Relaxed structures from a DFT study of Nb on Hf's site next to interstitial H in HfO2 (P21/c)

They can include metastable forms and reference structures, such as a clean host or a free molecule. Learned potentials proposed many of the starting structures, and made any amorphous part.

A periodic cell (HHf47NbO96, charge -2, net moment 2 μB), relaxed in HSE06:
145
Lattice="-4.2489 10.3633 -5.2169 4.2489 10.3633 5.2169 11.0918 -5.1816 -5.2374" pbc="T T T"
Hf 7.792 5.543 -8.861
H 7.83 7.468 -8.357
O 5.961 6.446 -7.911
O 6.629 3.824 -7.722
O 6.566 9.114 -7.703
O 8.475 0.847 -7.042
O 3.313 6.016 -7.002
O 8.483 11.247 -7.026
O 8.407 5.868 -6.88
Hf 5.079 4.959 -6.741
Hf 5.057 10.165 -6.738
Hf 7.318 7.549 -6.433
Hf 7.314 2.373 -6.331
Hf 2.177 7.553 -6.3
O 9.029 8.617 -6.064
O 9.031 -1.716 -6.009
O 3.895 3.441 -6.026
O 9.066 3.377 -6.04
O 3.889 8.645 -6.027
O -1.222 8.668 -6.004
O 5.742 1.252 -5.359
O 0.696 11.578 -5.363
O 10.855 11.624 -5.357
O 10.874 -3.879 -5.329
O 10.858 1.244 -5.345
O 0.615 6.43 -5.331
O 5.731 6.437 -5.333
O 10.851 6.435 -5.324
O 5.745 11.634 -5.339
O 6.222 3.918 -5.121
O 1.094 9.089 -5.092
O 6.208 9.116 -5.123
O -1.953 11.836 -4.649
O 8.04 1.721 -4.421
O 2.933 6.9 -4.419
O 8.039 6.924 -4.433
O 2.965 12.08 -4.434
O 8.058 12.087 -4.432
Hf 4.652 2.804 -4.151
Hf 4.665 7.987 -4.156
Hf 9.75 7.976 -4.161
Nb -0.402 13.14 -4.182
Hf 9.813 -2.385 -4.11
Hf 9.768 2.793 -4.14
Hf -0.476 8.004 -4.114
Hf 4.653 13.178 -4.146
Hf 9.789 13.197 -4.144
Hf 6.872 0.213 -3.708
Hf 12.007 0.203 -3.698
Hf 1.756 5.398 -3.698
Hf 6.881 5.414 -3.733
Hf 11.993 5.403 -3.7
Hf 1.748 10.603 -3.7
Hf 6.88 10.582 -3.724
Hf 11.98 10.57 -3.721
Hf 6.878 15.766 -3.695
O 8.564 -0.882 -3.423
O 3.472 4.304 -3.424
O 8.606 4.323 -3.445
O -1.643 9.47 -3.359
O 3.474 9.491 -3.421
O 8.6 9.501 -3.441
O 8.553 14.641 -3.41
O 3.476 14.682 -3.424
O 5.299 1.335 -2.749
O 10.416 1.362 -2.723
O 0.185 6.508 -2.721
O 5.313 6.52 -2.733
O 10.427 6.521 -2.729
O 0.193 11.642 -2.662
O 5.315 11.696 -2.74
O 10.423 11.685 -2.75
O 5.291 16.886 -2.734
O 5.771 -1.332 -2.496
O 0.675 3.849 -2.504
O 5.79 3.848 -2.533
O 10.911 3.865 -2.503
O 0.693 9.009 -2.488
O 5.791 9.028 -2.513
O 10.901 9.025 -2.51
O 0.718 14.228 -2.501
O 5.77 14.208 -2.505
O 2.551 0.916 -1.925
O 7.604 0.884 -1.833
O 2.51 6.069 -1.821
O 7.619 6.052 -1.831
O 12.746 6.071 -1.817
O 7.616 11.226 -1.83
O 2.533 11.264 -1.826
O 2.506 16.44 -1.818
Hf -0.9 15.305 -1.56
Hf 4.213 -0.213 -1.529
Hf -0.887 4.952 -1.513
Hf 4.234 4.964 -1.529
Hf 9.338 4.972 -1.541
Hf -0.88 10.122 -1.497
Hf 4.218 10.144 -1.547
Hf 9.336 10.146 -1.547
Hf 4.207 15.332 -1.533
Hf 1.38 2.36 -1.08
Hf 6.435 2.389 -1.099
Hf 11.561 2.384 -1.095
Hf 1.328 7.548 -1.084
Hf 6.437 7.551 -1.1
Hf 11.567 7.563 -1.083
Hf 1.31 12.735 -1.101
Hf 6.438 12.734 -1.106
Hf 1.318 17.928 -1.078
O 3.044 3.51 -0.814
O 8.181 3.457 -0.83
O 13.274 3.484 -0.814
O 8.155 8.641 -0.827
O 3.036 8.66 -0.8
O 3.037 13.834 -0.801
O 9.987 6.441 -0.128
O 4.856 6.452 -0.121
O 4.87 11.617 -0.127
O 5.436 3.956 0.044
O 0.267 3.922 0.12
O 10.472 3.937 0.103
O 0.249 9.108 0.128
O 5.354 9.1 0.095
O 10.456 9.103 0.1
O 0.235 14.281 0.107
O 5.353 14.282 0.106
O 0.237 19.515 0.125
O 2.062 6.927 0.81
O 7.18 6.888 0.776
O 12.298 6.901 0.796
O 2.078 12.074 0.79
O 7.192 12.063 0.757
O 2.07 17.254 0.801
Hf 3.784 7.996 1.086
Hf 8.89 7.98 1.07
Hf 3.788 13.17 1.081
Hf 5.982 5.38 1.509
Hf 6.01 10.582 1.495
O 2.604 4.346 1.815
O 2.621 9.502 1.824
O 7.713 9.466 1.79
O 2.605 14.656 1.813
O 4.44 6.53 2.489
O 4.449 11.696 2.497
O 4.928 9.039 2.723
Hf 3.378 10.163 3.718

A periodic cell (HHf47NbO96, charge -1, net moment 1 μB), relaxed in HSE06:
145
Lattice="-4.2489 10.3633 -5.2169 4.2489 10.3633 5.2169 11.0918 -5.1816 -5.2374" pbc="T T T"
Hf 7.733 5.39 -8.944
O 6.191 6.54 -7.961
O 6.769 3.883 -7.752
O 6.649 9.039 -7.726
O 3.363 6.058 -7.059
O 8.503 6.066 -7.05
O 8.52 0.881 -7.048
O 8.481 11.234 -7.038
Hf 5.053 4.886 -6.84
Hf 5.087 10.155 -6.757
Hf 7.302 2.371 -6.346
Hf 2.197 7.549 -6.327
Hf 7.293 7.538 -6.33
O 9.035 -1.722 -6.052
O 9.032 3.459 -6.043
O -1.196 8.638 -6.031
O 3.91 8.645 -6.041
O 9.015 8.644 -6.033
O 3.77 3.591 -5.909
O 5.718 1.273 -5.354
O 5.734 6.401 -5.372
O 10.853 6.432 -5.352
O 10.843 -3.912 -5.348
O 10.861 1.259 -5.349
O 0.634 6.437 -5.344
O 0.627 11.62 -5.337
O 5.733 11.621 -5.343
O 10.854 11.605 -5.344
O 6.2 3.891 -5.147
O 1.115 9.109 -5.116
O 6.215 9.101 -5.118
O 8.045 1.721 -4.447
O 2.941 6.889 -4.437
O 8.04 6.89 -4.438
O -2.172 12.09 -4.422
O 2.94 12.081 -4.426
O 8.028 12.076 -4.41
Hf 9.765 2.802 -4.153
Hf 4.657 7.975 -4.158
Hf 9.759 7.983 -4.153
Hf 9.761 -2.368 -4.145
Hf 4.637 2.819 -4.14
Hf -0.453 7.992 -4.143
Hf -0.464 13.172 -4.13
Hf 4.66 13.174 -4.142
Nb 9.751 13.178 -4.057
Hf 6.87 0.227 -3.714
Hf 11.987 0.218 -3.707
Hf 1.764 5.394 -3.701
Hf 6.859 5.384 -3.735
Hf 11.985 5.388 -3.703
Hf 1.765 10.578 -3.701
Hf 6.872 10.581 -3.702
Hf 11.998 10.584 -3.73
Hf 6.88 15.792 -3.735
O 8.685 14.924 -3.596
O 8.601 -0.838 -3.434
O 3.458 4.294 -3.366
O 8.583 4.301 -3.434
O -1.605 9.512 -3.43
O 3.478 9.478 -3.421
O 8.582 9.483 -3.421
O 3.474 14.67 -3.416
O 5.303 1.338 -2.731
O 10.422 1.338 -2.736
O 0.207 6.515 -2.73
O 5.305 6.507 -2.745
O 10.415 6.504 -2.748
O 10.493 11.617 -2.732
O 0.205 11.7 -2.725
O 5.294 11.698 -2.731
O 5.29 16.891 -2.736
O 5.791 -1.328 -2.514
O 0.684 3.845 -2.494
O 5.786 3.848 -2.513
O 10.898 3.843 -2.507
O 0.686 9.028 -2.497
O 5.781 9.017 -2.505
O 10.9 9.01 -2.523
H 9.036 13.159 -2.452
O 0.672 14.212 -2.494
O 5.796 14.216 -2.513
O 2.505 0.873 -1.809
O 7.615 0.88 -1.823
O 7.61 6.048 -1.836
O 12.715 6.037 -1.796
O 2.512 6.069 -1.812
O 2.508 11.232 -1.814
O 7.596 11.224 -1.797
O 2.499 16.415 -1.809
Hf 4.221 -0.219 -1.531
Hf -0.884 4.967 -1.526
Hf 4.22 4.967 -1.521
Hf 9.33 4.965 -1.547
Hf -0.895 10.147 -1.53
Hf 4.224 10.143 -1.533
Hf 9.339 10.158 -1.547
Hf -0.895 15.329 -1.509
Hf 4.217 15.331 -1.532
Hf 1.326 2.375 -1.082
Hf 6.439 2.376 -1.094
Hf 11.575 2.376 -1.073
Hf 1.33 7.559 -1.085
Hf 6.447 7.551 -1.102
Hf 11.556 7.571 -1.111
Hf 1.326 12.734 -1.086
Hf 6.429 12.741 -1.082
Hf 1.305 17.927 -1.066
O 13.297 3.429 -0.774
O 3.042 3.471 -0.793
O 8.153 3.467 -0.811
O 8.157 8.638 -0.819
O 3.04 8.656 -0.792
O 3.039 13.821 -0.807
O 4.876 6.444 -0.117
O 9.979 6.445 -0.143
O 4.868 11.617 -0.117
O 0.244 3.93 0.119
O 5.357 3.928 0.109
O 10.465 3.933 0.096
O 0.245 9.105 0.12
O 5.355 9.107 0.108
O 10.458 9.131 0.085
O 0.241 14.274 0.113
O 5.326 14.288 0.115
O 0.278 19.485 0.092
O 2.077 6.898 0.802
O 7.187 6.897 0.788
O 12.236 7.014 0.804
O 2.07 12.07 0.806
O 7.18 12.07 0.798
O 2.094 17.26 0.793
Hf 3.789 7.991 1.09
Hf 8.901 7.995 1.067
Hf 3.784 13.165 1.09
Hf 6.009 5.403 1.526
Hf 6.001 10.576 1.524
O 2.612 4.312 1.812
O 2.601 9.475 1.838
O 7.722 9.49 1.799
O 2.623 14.664 1.808
O 4.439 6.518 2.497
O 4.438 11.694 2.501
O 4.92 9.028 2.717
Hf 3.35 10.127 3.732

A periodic cell (HHf47NbO96, charge +1, net moment 1 μB), relaxed in HSE06:
145
Lattice="-4.2489 10.3633 -5.2169 4.2489 10.3633 5.2169 11.0918 -5.1816 -5.2374" pbc="T T T"
Hf 7.667 5.309 -8.886
O 6.152 6.51 -7.951
O 6.653 3.851 -7.732
O 6.666 9.012 -7.737
O 8.486 11.229 -7.052
O 8.473 0.86 -7.035
O 8.447 6.032 -7.025
O 3.358 6.052 -7.031
Hf 5.089 10.142 -6.755
Hf 5.061 4.967 -6.74
Hf 7.303 2.369 -6.308
Hf 2.188 7.564 -6.313
Hf 7.289 7.551 -6.29
O 9.031 3.456 -6.063
O 9.044 -1.733 -6.043
O 3.899 3.463 -6.016
O -1.2 8.633 -6.033
O 3.912 8.64 -6.032
O 9.017 8.637 -6.037
O 10.848 6.436 -5.357
O 10.927 -3.937 -5.339
O 5.735 1.254 -5.336
O 10.854 1.251 -5.349
O 5.726 6.433 -5.329
O 0.619 6.453 -5.335
O 0.622 11.65 -5.332
O 5.737 11.614 -5.347
O 10.847 11.608 -5.349
O 6.217 3.921 -5.123
O 1.103 9.127 -5.117
O 6.215 9.103 -5.114
O 8.05 1.722 -4.433
O 2.929 6.905 -4.418
O 8.042 6.906 -4.415
O 2.938 12.089 -4.429
O 8.04 12.072 -4.44
Hf 9.766 2.812 -4.155
Hf 9.763 7.989 -4.15
O -2.237 12.26 -4.243
Hf 9.74 13.147 -4.155
Nb -0.331 13.233 -4.152
Hf 9.751 -2.378 -4.149
Hf 4.649 2.802 -4.136
Hf -0.463 7.997 -4.144
Hf 4.643 7.992 -4.136
Hf 4.655 13.171 -4.145
H -2.623 13.028 -3.784
Hf 6.873 0.213 -3.708
Hf 11.989 0.233 -3.716
Hf 1.76 5.406 -3.702
Hf 6.869 5.392 -3.702
Hf 11.988 5.395 -3.716
Hf 1.756 10.597 -3.703
Hf 6.865 10.574 -3.702
Hf 11.983 10.578 -3.715
Hf 6.869 15.756 -3.708
O -1.63 9.565 -3.465
O 8.599 -0.873 -3.432
O 3.464 4.299 -3.396
O 8.594 4.317 -3.436
O 3.468 9.5 -3.422
O 8.59 9.494 -3.424
O 3.487 14.686 -3.427
O 8.591 14.667 -3.418
O 5.308 1.332 -2.726
O 10.425 1.332 -2.744
O 0.194 6.524 -2.725
O 5.298 6.513 -2.723
O 10.426 6.518 -2.739
O 5.302 11.697 -2.73
O 10.42 11.704 -2.733
O 0.18 11.755 -2.737
O 5.307 16.882 -2.732
O 5.79 -1.332 -2.509
O 0.678 3.849 -2.5
O 5.787 3.846 -2.515
O 10.901 3.847 -2.519
O 0.652 9.045 -2.507
O 5.779 9.029 -2.503
O 10.904 9.031 -2.52
O 0.683 14.209 -2.532
O 5.79 14.209 -2.505
O 7.625 0.863 -1.824
O 2.493 6.035 -1.796
O 7.611 6.049 -1.811
O 12.739 6.055 -1.826
O 2.487 11.23 -1.812
O 7.615 11.24 -1.817
O 2.497 16.409 -1.804
O 2.485 0.872 -1.738
Hf 4.223 -0.21 -1.523
Hf -0.902 4.977 -1.527
Hf 4.229 4.979 -1.534
Hf 9.335 4.97 -1.54
Hf 9.332 10.149 -1.539
Hf -0.904 10.165 -1.529
Hf 4.213 10.152 -1.531
Hf -0.898 15.324 -1.524
Hf 4.225 15.334 -1.533
Hf 1.308 2.408 -1.14
Hf 6.459 2.374 -1.108
Hf 11.545 2.374 -1.108
Hf 1.323 7.566 -1.092
Hf 6.444 7.563 -1.093
Hf 11.554 7.556 -1.107
Hf 1.327 12.74 -1.088
Hf 6.434 12.736 -1.09
Hf 1.326 17.916 -1.086
O 8.176 3.453 -0.827
O 13.266 3.457 -0.826
O 3.045 8.639 -0.811
O 8.159 8.65 -0.809
O 3.046 13.823 -0.818
O 3.1 3.419 -0.75
O 4.877 6.444 -0.116
O 9.99 6.441 -0.126
O 4.868 11.621 -0.117
O 0.27 3.911 0.116
O 5.412 3.941 0.076
O 10.475 3.924 0.096
O 0.241 9.106 0.108
O 5.354 9.115 0.113
O 10.478 9.105 0.095
O 0.243 14.287 0.097
O 5.35 14.298 0.106
O 0.221 19.448 0.119
O 2.073 6.901 0.797
O 7.184 6.923 0.802
O 12.306 6.89 0.779
O 2.066 12.086 0.796
O 7.171 12.086 0.816
O 2.057 17.288 0.818
Hf 3.79 7.988 1.081
Hf 8.907 7.997 1.077
Hf 3.78 13.172 1.066
Hf 6.024 5.418 1.515
Hf 6.004 10.573 1.526
O 2.609 4.261 1.807
O 2.619 9.497 1.805
O 7.727 9.51 1.81
O 2.621 14.688 1.797
O 4.439 6.513 2.493
O 4.445 11.71 2.494
O 4.922 9.031 2.727
Hf 3.352 10.142 3.694

A periodic cell (HHf47NbO96, charge +2), relaxed in HSE06:
145
Lattice="-4.2489 10.3633 -5.2169 4.2489 10.3633 5.2169 11.0918 -5.1816 -5.2374" pbc="T T T"
Hf 7.742 5.394 -8.916
O 6.147 6.502 -7.94
O 6.663 3.865 -7.733
O 6.651 9.01 -7.732
O 8.491 6.111 -7.05
O 8.479 0.87 -7.038
O 3.352 6.043 -7.033
O 8.492 11.151 -7.028
Hf 5.049 4.933 -6.755
Hf 5.074 10.152 -6.758
H 9.463 7.729 -6.675
Hf 7.297 2.375 -6.314
Hf 7.143 7.511 -6.314
Hf 2.189 7.56 -6.317
O 9.093 8.496 -6.203
O 9.039 -1.729 -6.036
O 3.896 3.443 -6.027
O 9.014 3.475 -6.032
O 3.92 8.634 -6.033
O -1.194 8.657 -6.016
O 10.834 6.453 -5.378
O 10.873 11.642 -5.355
O 10.914 -3.918 -5.325
O 5.734 1.248 -5.349
O 10.853 1.253 -5.34
O 0.619 6.448 -5.336
O 5.69 6.411 -5.331
O 5.741 11.608 -5.344
O 0.593 11.659 -5.33
O 6.209 3.916 -5.112
O 1.108 9.13 -5.117
O 6.229 9.086 -5.128
O 8.033 6.912 -4.456
O 8.049 1.722 -4.432
O 2.919 6.91 -4.412
O -2.079 12.126 -4.392
O 2.93 12.08 -4.432
O 8.055 12.078 -4.441
Hf 9.758 -2.372 -4.153
Hf 9.765 13.175 -4.152
Hf 4.643 2.799 -4.138
Hf 9.763 2.806 -4.142
Hf 9.782 7.948 -4.095
Hf -0.45 7.993 -4.134
Hf 4.623 7.996 -4.124
Nb -0.471 13.207 -4.148
Hf 4.653 13.164 -4.143
Hf 6.871 0.213 -3.717
Hf 11.969 0.212 -3.726
Hf 1.755 5.395 -3.7
Hf 6.875 5.391 -3.695
Hf 12 5.383 -3.711
Hf 1.744 10.596 -3.714
Hf 6.871 10.577 -3.713
Hf 11.995 10.586 -3.708
Hf 6.863 15.755 -3.709
O 8.609 9.491 -3.497
O 8.599 -0.862 -3.432
O 3.466 4.299 -3.403
O 8.591 4.31 -3.421
O -1.641 9.506 -3.408
O 3.456 9.507 -3.422
O 3.474 14.669 -3.417
O 8.582 14.662 -3.427
O 0.133 11.791 -2.787
O 5.308 1.335 -2.731
O 10.445 1.325 -2.738
O 0.198 6.525 -2.717
O 5.3 6.518 -2.725
O 10.426 6.509 -2.739
O 5.295 11.694 -2.731
O 10.424 11.704 -2.744
O 5.299 16.881 -2.734
O 5.791 -1.331 -2.511
O 0.677 3.843 -2.494
O 10.902 3.84 -2.511
O 5.784 3.856 -2.485
O 5.772 9.035 -2.514
O 10.901 9.018 -2.515
O 0.66 9.053 -2.496
O 0.655 14.207 -2.529
O 5.78 14.208 -2.508
O 2.498 0.876 -1.806
O 7.616 0.874 -1.822
O 2.496 6.039 -1.798
O 12.736 6.042 -1.82
O 7.623 6.061 -1.826
O 2.454 11.232 -1.816
O 7.615 11.225 -1.838
O 2.489 16.415 -1.815
Hf 9.337 10.153 -1.55
Hf 4.224 -0.203 -1.539
Hf -0.896 4.97 -1.524
Hf 4.222 4.987 -1.538
Hf 9.333 4.956 -1.53
Hf -0.909 10.125 -1.517
Hf 4.207 10.155 -1.536
Hf 4.227 15.337 -1.528
Hf -0.808 15.432 -1.543
Hf 1.329 2.381 -1.099
Hf 6.442 2.368 -1.1
Hf 11.565 2.366 -1.099
Hf 1.324 7.557 -1.085
Hf 6.447 7.567 -1.102
Hf 11.564 7.552 -1.092
Hf 6.428 12.727 -1.099
Hf 1.343 12.753 -1.082
Hf 1.357 17.951 -1.078
O 3.08 3.436 -0.765
O 13.29 3.438 -0.84
O 8.14 3.474 -0.803
O 3.039 8.639 -0.808
O 8.167 8.647 -0.834
O 3.031 13.84 -0.801
O 4.89 6.427 -0.117
O 9.994 6.43 -0.127
O 4.853 11.622 -0.121
O 0.261 3.924 0.118
O 10.472 3.907 0.093
O 0.239 9.106 0.114
O 5.35 9.11 0.096
O 10.476 9.104 0.092
O 0.184 14.308 0.097
O 5.346 14.29 0.105
O 0.245 19.483 0.116
O 5.297 3.891 0.153
O 2.078 6.879 0.811
O 7.191 6.91 0.786
O 12.306 6.893 0.789
O 2.05 12.098 0.803
O 7.175 12.074 0.788
O 2.077 17.278 0.809
Hf 3.79 7.994 1.068
Hf 8.909 7.995 1.069
Hf 3.787 13.169 1.086
Hf 6.04 5.409 1.512
Hf 6.007 10.575 1.515
O 2.666 4.251 1.747
O 2.622 9.495 1.801
O 7.725 9.492 1.8
O 2.613 14.679 1.807
O 4.434 6.505 2.491
O 4.438 11.698 2.5
O 4.924 9.021 2.713
Hf 3.366 10.148 3.694

A periodic cell (HHf47NbO96, charge +2), relaxed in HSE06:
145
Lattice="-4.2489 10.3633 -5.2169 4.2489 10.3633 5.2169 11.0918 -5.1816 -5.2374" pbc="T T T"
Hf 7.665 5.3 -8.884
O 6.156 6.509 -7.952
O 6.651 3.853 -7.724
O 6.685 9.012 -7.744
O 8.502 11.214 -7.083
O 8.475 0.864 -7.034
O 8.456 6.044 -7.041
O 3.359 6.055 -7.037
Hf 5.095 10.134 -6.756
Hf 5.058 4.967 -6.736
Hf 7.293 2.364 -6.302
Hf 7.291 7.55 -6.292
Hf 2.192 7.565 -6.321
O 9.052 -1.736 -6.044
O 3.896 3.466 -6.008
O 9.021 3.463 -6.05
O -1.208 8.645 -6.029
O 3.912 8.644 -6.033
O 9.023 8.643 -6.046
O 10.857 6.43 -5.378
O 5.733 11.615 -5.354
O 10.946 -3.937 -5.336
O 10.855 1.245 -5.345
O 5.731 1.251 -5.332
O 5.728 6.433 -5.33
O 0.619 6.461 -5.338
O 10.846 11.602 -5.346
O 0.558 11.7 -5.306
O 6.211 3.917 -5.106
O 1.1 9.149 -5.128
O 6.217 9.1 -5.12
O 8.045 12.057 -4.457
O 8.051 1.716 -4.432
O 2.93 6.906 -4.425
O 8.049 6.895 -4.425
O 2.92 12.085 -4.437
O -2.18 12.226 -4.271
Hf 9.752 -2.385 -4.151
Hf 9.763 7.987 -4.153
Hf 9.734 13.146 -4.151
Hf 4.643 2.8 -4.13
Hf 9.76 2.811 -4.148
Hf -0.466 8 -4.147
Hf 4.645 7.988 -4.141
Hf 4.655 13.169 -4.146
Nb -0.287 13.262 -4.117
H -2.605 12.961 -3.799
Hf 6.876 0.207 -3.712
Hf 11.969 0.232 -3.733
Hf 1.754 5.412 -3.709
Hf 6.869 5.393 -3.698
Hf 11.988 5.388 -3.718
Hf 1.764 10.579 -3.704
Hf 6.864 10.572 -3.705
Hf 11.987 10.58 -3.709
Hf 6.87 15.754 -3.713
O -1.636 9.552 -3.451
O 8.605 -0.877 -3.429
O 3.454 4.293 -3.388
O 8.585 4.307 -3.425
O 3.465 9.499 -3.424
O 8.586 9.485 -3.427
O 3.483 14.681 -3.42
O 8.587 14.659 -3.414
O 10.435 1.323 -2.752
O 0.162 11.81 -2.796
O 5.314 1.329 -2.716
O 0.194 6.533 -2.725
O 5.295 6.514 -2.725
O 10.429 6.512 -2.749
O 5.293 11.694 -2.735
O 10.42 11.704 -2.731
O 5.308 16.881 -2.736
O 5.791 -1.33 -2.513
O 10.898 3.841 -2.518
O 0.681 3.852 -2.5
O 5.775 3.851 -2.476
O 5.774 9.03 -2.505
O 10.905 9.029 -2.526
O 0.648 9.063 -2.507
O 0.684 14.219 -2.546
O 5.789 14.206 -2.509
O 2.49 0.884 -1.757
O 7.629 0.866 -1.824
O 2.493 6.047 -1.81
O 7.615 6.058 -1.814
O 12.742 6.052 -1.833
O 2.46 11.22 -1.815
O 7.617 11.245 -1.829
O 2.506 16.422 -1.801
Hf 4.212 -0.206 -1.533
Hf -0.904 4.975 -1.529
Hf 4.207 4.993 -1.543
Hf 9.336 4.971 -1.54
Hf -0.923 10.147 -1.52
Hf 9.332 10.149 -1.544
Hf 4.211 10.151 -1.53
Hf -0.886 15.335 -1.503
Hf 4.238 15.335 -1.53
Hf 1.314 2.408 -1.145
Hf 6.471 2.359 -1.118
Hf 11.553 2.367 -1.114
Hf 1.32 7.569 -1.092
Hf 6.448 7.569 -1.099
Hf 11.559 7.554 -1.114
Hf 1.341 12.743 -1.07
Hf 6.437 12.734 -1.094
Hf 1.323 17.926 -1.078
O 8.149 3.469 -0.815
O 13.266 3.452 -0.827
O 3.041 8.638 -0.809
O 8.16 8.659 -0.807
O 3.043 13.829 -0.815
O 3.1 3.435 -0.711
O 4.897 6.426 -0.115
O 9.994 6.442 -0.131
O 4.864 11.621 -0.122
O 0.283 3.903 0.12
O 10.468 3.916 0.092
O 0.238 9.094 0.111
O 5.348 9.111 0.109
O 10.487 9.105 0.089
O 0.249 14.288 0.093
O 5.348 14.301 0.103
O 0.217 19.442 0.122
O 5.356 3.913 0.168
O 2.091 6.864 0.782
O 7.197 6.937 0.799
O 12.312 6.882 0.772
O 2.069 12.085 0.795
O 7.172 12.081 0.808
O 2.058 17.289 0.817
Hf 3.789 7.985 1.079
Hf 8.922 8.005 1.074
Hf 3.786 13.173 1.07
Hf 6.061 5.459 1.536
Hf 6.002 10.572 1.52
O 2.664 4.192 1.769
O 2.614 9.483 1.806
O 7.727 9.508 1.814
O 2.623 14.688 1.798
O 4.442 6.51 2.497
O 4.444 11.709 2.491
O 4.922 9.032 2.726
Hf 3.353 10.141 3.693

A periodic cell (HHf47NbO96, charge +1, net moment 1 μB), relaxed in HSE06:
145
Lattice="-4.2489 10.3633 -5.2169 4.2489 10.3633 5.2169 11.0918 -5.1816 -5.2374" pbc="T T T"
Hf 7.751 5.398 -8.925
O 6.145 6.5 -7.941
O 6.65 3.849 -7.731
O 6.648 9.007 -7.73
O 8.478 0.869 -7.043
O 3.352 6.042 -7.031
O 8.481 6.097 -7.041
O 8.481 11.163 -7.004
Hf 5.052 4.932 -6.759
Hf 5.075 10.156 -6.761
H 9.462 7.741 -6.712
Hf 7.304 2.376 -6.316
Hf 7.144 7.506 -6.316
Hf 2.187 7.561 -6.313
O 9.092 8.487 -6.206
O 9.03 -1.723 -6.033
O 3.899 3.44 -6.033
O 9.014 3.467 -6.026
O 3.92 8.635 -6.033
O -1.198 8.661 -6.012
O 5.736 1.249 -5.351
O 10.873 11.647 -5.357
O 10.879 -3.917 -5.332
O 10.856 1.254 -5.344
O 0.621 6.442 -5.336
O 5.689 6.41 -5.333
O 10.829 6.453 -5.348
O 0.617 11.632 -5.339
O 5.742 11.608 -5.342
O 6.211 3.917 -5.117
O 1.106 9.12 -5.109
O 6.229 9.087 -5.128
O 8.027 6.918 -4.45
O 8.049 1.72 -4.429
O 2.92 6.91 -4.414
O -2.107 12.055 -4.421
O 2.938 12.084 -4.43
O 8.049 12.09 -4.43
Hf 9.761 -2.373 -4.153
Nb -0.468 13.202 -4.173
Hf 9.769 13.174 -4.153
Hf 4.647 2.802 -4.14
Hf 9.766 2.803 -4.145
Hf 9.782 7.945 -4.096
Hf -0.451 7.99 -4.129
Hf 4.619 8.002 -4.123
Hf 4.652 13.165 -4.144
Hf 6.871 0.215 -3.712
Hf 11.995 0.206 -3.719
Hf 1.755 5.394 -3.698
Hf 6.873 5.39 -3.697
Hf 11.997 5.388 -3.709
Hf 1.726 10.616 -3.703
Hf 6.873 10.578 -3.715
Hf 11.991 10.584 -3.715
Hf 6.862 15.757 -3.706
O 8.61 9.496 -3.501
O 8.595 -0.863 -3.431
O 3.472 4.308 -3.417
O 8.594 4.314 -3.424
O -1.652 9.473 -3.389
O 3.453 9.507 -3.419
O 3.485 14.679 -3.425
O 8.582 14.668 -3.432
O 5.307 1.337 -2.734
O 10.442 1.327 -2.735
O 0.192 6.517 -2.719
O 5.304 6.524 -2.728
O 10.421 6.512 -2.729
O 0.134 11.71 -2.712
O 5.302 11.697 -2.732
O 10.422 11.695 -2.748
O 5.3 16.885 -2.732
O 5.79 -1.33 -2.508
O 0.672 3.845 -2.495
O 10.902 3.843 -2.511
O 5.787 3.854 -2.505
O 0.667 9.035 -2.494
O 5.776 9.038 -2.515
O 10.899 9.016 -2.513
O 0.688 14.221 -2.514
O 5.782 14.21 -2.505
O 2.506 0.879 -1.82
O 7.615 0.873 -1.821
O 12.731 6.046 -1.818
O 2.499 6.053 -1.806
O 7.619 6.055 -1.823
O 7.615 11.221 -1.835
O 2.484 11.25 -1.817
O 2.499 16.423 -1.82
Hf 9.338 10.154 -1.55
Hf -0.813 15.422 -1.562
Hf 4.226 -0.205 -1.534
Hf -0.893 4.968 -1.523
Hf 4.222 4.98 -1.534
Hf 9.331 4.955 -1.53
Hf -0.895 10.135 -1.52
Hf 4.209 10.156 -1.538
Hf 4.221 15.335 -1.529
Hf 1.337 2.376 -1.086
Hf 6.435 2.376 -1.092
Hf 11.562 2.369 -1.098
Hf 1.325 7.557 -1.086
Hf 6.442 7.565 -1.102
Hf 11.56 7.554 -1.088
Hf 1.329 12.748 -1.094
Hf 6.428 12.728 -1.099
Hf 1.355 17.946 -1.082
O 13.287 3.443 -0.839
O 3.052 3.469 -0.796
O 8.154 3.463 -0.812
O 3.039 8.648 -0.805
O 8.168 8.642 -0.839
O 3.031 13.84 -0.802
O 4.878 6.442 -0.117
O 9.99 6.43 -0.124
O 4.859 11.622 -0.12
O 0.254 3.923 0.121
O 5.34 3.923 0.103
O 10.473 3.912 0.096
O 0.239 9.112 0.114
O 5.355 9.112 0.095
O 10.471 9.105 0.095
O 0.178 14.306 0.099
O 5.348 14.287 0.106
O 0.246 19.484 0.113
O 2.068 6.907 0.819
O 7.188 6.908 0.782
O 12.299 6.899 0.793
O 2.051 12.095 0.8
O 7.18 12.076 0.784
O 2.081 17.264 0.8
Hf 3.792 7.999 1.069
Hf 8.903 7.992 1.069
Hf 3.784 13.169 1.084
Hf 6.028 5.395 1.504
Hf 6.009 10.58 1.515
O 2.674 4.332 1.776
O 2.622 9.503 1.801
O 7.725 9.49 1.796
O 2.606 14.671 1.809
O 4.442 6.518 2.493
O 4.439 11.698 2.498
O 4.925 9.028 2.713
Hf 3.365 10.152 3.695
